TPSS run on Mo3V in Fm-3m finished: ΔE_f = -0.10 eV/atom
HSE06 run on SrMg2Cd6 in Immm finished: ΔE_f = -0.14 eV/atom
PBEsol run on SnAu6Sr2 in Fm-3m finished: ΔE_f = -0.49 eV/atom
SevenNet-l3i5+D3(BJ) (machine-learned potential) run on CrVO4-type aluminum phosphate finished: ΔE_f = -2.62 eV/atom; vs observed: AlPO4 (phase not stated): formation enthalpy = -1733.8 kJ/mol (single crystal, 298 K)
r2SCAN run on Au2Nb3 in I4/mmm finished: ΔE_f = -0.20 eV/atom
PBEsol run on Ag4HfSc3 in I4/mmm, ordered I4/mmm structure with 42% unlike-atom pairs finished: ΔE_f = -0.21 eV/atom
RPA@PBEsol run on FeCoAl in P3m1 (remark: doubtful: it includes the strain energy of another functional's geometry) finished: ΔE_f = -0.27 eV/atom
HSE06+D3(BJ) run on CBrN in I4mm (remark: doubtful: it includes the strain energy of another functional's geometry) finished: ΔE_f = 0.43 eV/atom; vs observed: CBrN (Pmmn): formation enthalpy = 33.58 kcal/mol (298 K)
r2SCAN+rVV10 run on VMo3Te8 in Pmm2 finished: ΔE_f = -0.32 eV/atom
SevenNet-l3i5 (machine-learned potential) run on ZnPb5S3Te3 in P3m1 finished: ΔE_f = -0.41 eV/atom
r2SCAN run on Au4AlGa in Pmc21 finished: ΔE_f = -0.21 eV/atom
r2SCAN run on ReLi2Br6 in P-31m (remark: not the ground state; doubtful: it includes the strain energy of another functional's geometry) finished: ΔE_f = -1.16 eV/atom
LDA run on SnSe in P63mc finished: ΔE_f = -0.26 eV/atom; vs observed: SnSe (Pnma): formation enthalpy = -21.7 kcal/mol (298 K, hot-zone calorimetry)
PBEsol run on GaZnCuIr in I-4m2 finished: ΔE_f = -0.24 eV/atom
MACE-MPA-0+D3(BJ) (machine-learned potential) run on Mg2Al2S3Te2 in P-3m1 finished: ΔE_f = -1.05 eV/atom
RPA@r2SCAN run on NiPd3InSn in P3m1 finished: ΔE_f = -0.43 eV/atom
PBEsol run on Sr3Mg3SeTeS4 in C2 finished: ΔE_f = -1.63 eV/atom
r2SCAN run on Bi4Mg2CaBa in Imma finished: ΔE_f = -0.70 eV/atom
HSE06 run on WCrPb2O6 in Fm-3m (remark: doubtful: it includes the strain energy of another functional's geometry) finished: ΔE_f = -1.70 eV/atom
PBEsol run on Ni3AuCu2 in P6/mmm finished: ΔE_f = 0.33 eV/atom
PET-OMat-S (machine-learned potential) run on yttrium monosulfide (YS) in F-43m finished: ΔE_f = -1.59 eV/atom
LDA run on Sc2InS in P63/mmc finished: ΔE_f = -1.41 eV/atom
r2SCAN run on Fr2PdF6 in Fm-3m finished: ΔE_f = -2.33 eV/atom
LDA run on W4HfSi3C8 in P3m1 (remark: doubtful: it includes the strain energy of another functional's geometry) finished: ΔE_f = 0.32 eV/atom